First-principles data

ZrNi9Zn2 in P4/mmm by r²SCAN → resistivity × MFP, worst axis 34.3 ×10⁻¹⁶ Ω m², current spin polarization 9 %